Calculated properties

## monoclinic zirconia, vacancy–Ta complex (V_{O}–Ta_{Zr}), charge -3, on the O site with 3 Zr at 2.05 to 2.16 Å, atom: O with 3 Zr at 2.07 to 2.29 Å and 1 Ta at 2.15 Å, 2.1 Å from the defect
HSE06 ΔSCF on r2SCAN geometries results
remark: such values missed their lab check
O 1s binding energy shift with respect to the corresponding site in the pristine bulk: -0.80 eV
O 1s core-level binding energy shift relative to the average over O sites in the perfect crystal: -0.56 eV

## bare GaN (10-10) substrate, O atom (in C5HF6O2; bonded to C, and to Ga of the surface; O-C 1.38 Å, O-surface Ga 1.89 Å) of reacted hexafluoroacetylacetone (enol) (split into C5HF6O2 (on Ga and N) and H (on N)), coverage 1.01 per nm²
HSE06 ΔSCF on r2SCAN+rVV10 geometries results
remark: not checked against measurements; other products may be lower
shift in O 1s binding energy from O bonded to C in gaseous Hhfac: -3.22 eV

## a-In–Ga–Zn–O with cation ratio In:Ga:Zn = 3:2:1, O atom (neighbours Ga at 1.95 Å (which has 4 O), Zn at 2.09 Å (5 O), In at 2.20 Å (5 O), In at 2.23 Å (6 O); 2.53 Å from the defect) at an O vacancy holding one H (charge +1; as H on metal; the missing O was bonded to 1 In, 1 Ga and 1 Zn; nearest metals Ga at 1.8 Å, In at 2.1 Å, Zn at 2.3 Å, Ga at 3.1 Å and In at 3.7 Å)
LAK ΔSCF on r2SCAN geometries results
remark: not checked against measurements; a learned potential made the glass; without the cell's charged background, about 0.2 eV higher per unit of positive charge
oxygen 1s core-level binding energy minus its mean value in the film without defects: 0.25 eV

## (001)-oriented monoclinic HfO2 on amorphous SiO2, O atom (bonded to 1 Si at 1.62 Å and 2 Hf at 2.08 to 2.52 Å; 2.8 Å from the defect's centre; 0.2 Å into the monoclinic HfO2 from the interface) at an O vacancy (charge -1; spin moment 1 μB; 0.6 Å into the amorphous SiO2 from the interface) in a stack
PBEsol ΔSCF on HSE06 geometries results
remark: atoms' shifts narrowly missed their lab check; one small model of the interface; the mean of any spin-split line
EB(O 1s, with defect) − EB(O 1s, same atom without defect): -0.43 eV

## clean anatase TiO2(101), O atom (bonded to C, and to Ti of the surface) of intact adsorbed acetone, coverage 0.86 per nm²
PBEsol ΔSCF on r2SCAN+rVV10 geometries results
remark: not checked against measurements
core-level O 1s binding-energy shift (relative to O bonded to C in gaseous acetone): 0.38 eV

## a-In–Ga–Zn–O with cation ratio In:Ga:Zn = 1:3:2, O atom (of a hydroxyl; neighbours Zn at 2.01 Å (which has 4 O), In at 2.21 Å (5 O), Zn at 2.23 Å (4 O); H at 0.971 Å; 0.97 Å from the defect) at interstitial H (charge +1; as a hydroxyl; nearest metals Zn at 2.4 Å, In at 2.5 Å, Zn at 2.6 Å, Ga at 2.8 Å and Zn at 3.5 Å)
r2SCAN ΔSCF results
remark: a learned potential made the glass; without the cell's charged background, about 0.2 eV higher per unit of positive charge
oxygen 1s core-level binding energy minus its mean value in the film without defects: 1.46 eV

## ordered Hf0.5Zr0.5O2 (space group Pc, monoclinic), Ta–La complex (Ta_{Hf}–La_{Hf}), polar orthorhombic phase, Hf and Zr in alternate (001) planes, charge -2, atom: O with 1 Ta at 2.06 Å, 2 Zr at 2.09 to 2.33 Å, 1 La at 2.29 Å and 2 O at 2.36 to 2.40 Å, 2.1 Å from the defect
r2SCAN ΔSCF results
remark: such values missed their lab check; the ground state's spin is unsure
O 1s binding energy shift with respect to the corresponding site in the pristine bulk: -0.21 eV
O 1s core-level binding energy shift relative to the average over O sites in the perfect crystal: -0.43 eV
initial-state contribution to the O 1s core-level shift relative to the same site in the perfect crystal: -0.04 eV
ΔEB(O 1s) due to final-state effects (vs. the same site in the pristine host): -0.17 eV

## amorphous indium-zinc oxide (2:1 In:Zn), O atom (of a hydroxyl; neighbours In at 2.17 Å (which has 6 O), In at 2.23 Å (6 O); H at 0.986 Å; 0.99 Å from the defect) at interstitial H (charge -1; as a hydroxyl; nearest metals Zn at 2.5 Å, In at 2.6 Å, In at 2.6 Å, Zn at 2.7 Å and In at 2.9 Å)
r2SCAN ΔSCF results
remark: a learned potential made the glass; it may ionize in a larger cell; metals trap two of the electrons, and in HSE06 such forms are almost never as stable as charge +1; includes a lasting rearrangement of the glass; without the cell's charged background, about 0.2 eV higher per unit of positive charge
oxygen 1s core-level binding energy minus its mean value in the film without defects: 1.17 eV

## amorphous InGaZnO4 of low density (4.75 g/cm³), O atom (neighbours Ga at 1.86 Å (which has 4 O), Ga at 1.87 Å (4 O), In at 2.17 Å (5 O); 2.55 Å from the defect) at an O vacancy (charge +2; the missing O was bonded to 3 In and 1 Ga; nearest metals In at 2.0 Å, In at 2.2 Å, Ga at 2.4 Å, In at 2.8 Å and Zn at 3.6 Å)
LAK ΔSCF on r2SCAN geometries results
remark: not checked against measurements; a learned potential made the glass; includes a lasting rearrangement of the glass; without the cell's charged background, about 0.2 eV higher per unit of positive charge
oxygen 1s core-level binding energy minus its mean value in the film without defects: 0.61 eV

## amorphous HfO2 on monolayer WSe2, O atom (bonded to 1 Hf at 1.78 Å; 0.0 Å from the defect's centre; 1.0 Å into the amorphous HfO2 from the interface) at an O dangling bond (backed by one Hf) (charge -1; 1.0 Å into the amorphous HfO2 from the interface) in a stack
r2SCAN ΔSCF on HSE06+D3(BJ) geometries results
remark: atoms' shifts narrowly missed their lab check; one small model of the interface
EB(O 1s, with defect) − EB(O 1s, same atom without defect): -2.62 eV

## alpha-quartz silica (space group P3_221, trigonal), Zr–Mg complex (Zr_{Si}–Mg_{Si}), charge -2, atom: O with 1 Zr at 1.84 Å and 1 Mg at 1.92 Å, 1.8 Å from the defect
HSE06 ΔSCF on r2SCAN geometries results
remark: such values missed their lab check
ΔBE(O 1s) vs. defect-free bulk: -4.95 eV

## amorphous Hf0.5Zr0.5O2 on amorphous SiO2, O atom (bonded to 1 H at 0.97 Å and 3 Zr at 2.23 to 2.36 Å; bonded to the added H; 5.4 Å into the amorphous Hf0.5Zr0.5O2 from the interface) at interstitial H (charge +2; spin moment 1 μB; 5.0 Å into the amorphous Hf0.5Zr0.5O2 from the interface) in a stack
HSE06 ΔSCF results
remark: atoms' shifts narrowly missed their lab check; one small model of the interface; the mean of any spin-split line
O 1s chemical shift from the average binding energy in the bulk-like region of the amorphous Hf0.5Zr0.5O2 in the absence of the defect: 2.14 eV

## bare (0001) surface of α-Al2O3, O atom (bonded to C and Ti) of intact adsorbed Ti(OMe)4, coverage 0.73 per nm²
PBEsol ΔSCF on r2SCAN+rVV10 geometries results
remark: not checked against measurements
core-level O 1s binding-energy shift (relative to O bonded to C and Ti in gaseous Ti(OMe)4): -0.44 eV

## amorphous HfO2 on amorphous InGa3Zn2O8, O atom (bonded to 1 Ga at 2.00 Å and 3 Hf at 2.10 to 2.31 Å; 2.4 Å from the defect's centre; 1.5 Å into the amorphous HfO2 from the interface) at an O vacancy (charge 0; 2.0 Å into the amorphous HfO2 from the interface) in a stack
r2SCAN ΔSCF on HSE06 geometries results
remark: atoms' shifts narrowly missed their lab check; one small model of the interface; this charge may be bound only by the small cell
O 1s chemical shift from the average binding energy in the bulk-like region of the amorphous HfO2 in the absence of the defect: 0.89 eV

## amorphous In-Ga-Zn oxide (In:Ga:Zn = 3:1:1), O atom (neighbours Zn at 1.94 Å (which has 3 O), Zn at 2.10 Å (4 O), In at 2.11 Å (5 O), In at 2.12 Å (5 O); 3.13 Å from the defect) at an O vacancy holding one H (charge +1; as H on metal; the missing O was bonded to 3 In and 1 Zn; nearest metals In at 2.1 Å, In at 2.2 Å, Zn at 2.6 Å, In at 2.7 Å and Zn at 2.9 Å)
HSE06 ΔSCF on r2SCAN geometries results
remark: not checked against measurements; a learned potential made the glass; without the cell's charged background, about 0.2 eV higher per unit of positive charge
oxygen 1s core-level binding energy minus its mean value in the film without defects: 0.51 eV

## bixbyite yttrium oxide, vacancy–Ca complex (V_{O}–Ca_{Y}), charge +1, on the Y site with 6 O at 2.28 Å, atom: O with 3 Y at 2.24 to 2.29 Å and 1 Ca at 2.33 Å, 2.3 Å from the defect
PBEsol ΔSCF on r2SCAN geometries results
remark: such values missed their lab check
ΔBE(O 1s) vs. defect-free bulk: 0.19 eV